Simulation summary

1. H$_2$S on Mo(110) bearing a (2×1) half layer of O at threefold sites, molecular adsorption, coverage 0.89 nm⁻²: r2SCAN+rVV10 (remark: at best metastable, as a reacted form is lower in r2SCAN+rVV10) shortest bond from adsorbate S to surface Mo 2.63 Å, largest change in S-H bond length on adsorption 0.010 Å